Calculated properties

[transition-state theory on r²SCAN+rVV10] amorphous SiO2 dried to 1.4 free OH per nm², with strained Si atoms exposed, AsH3 adsorbed, cell footprint 1.45 nm² (remark: not checked against measurements; one patch of a glass that a learned potential made; the slab has a lower form): Arrhenius activation energy of molecular desorption (250 °C) = 0.28 eV, log10 of the prefactor of molecular desorption in s⁻¹ (250 °C) = 15.1, log10 of the rate constant of molecular desorption in s⁻¹ (150 °C) = 11.8, log10 of the rate constant of molecular desorption in s⁻¹ (250 °C) = 12.5, log10 of the rate constant of molecular desorption in s⁻¹ (350 °C) = 12.9, log10 of the rate constant of molecular desorption in s⁻¹ (450 °C) = 13.1